DFT results

With r2SCAN meta-GGA, we obtain for monoclinic La$_{4}$AgAu$_{3}$ (Pm, #6) an Au–neighbour distance averaged over the 9 closest atoms of 3.177 Å and an Ag–neighbour distance averaged over the 9 closest atoms of 3.191 Å.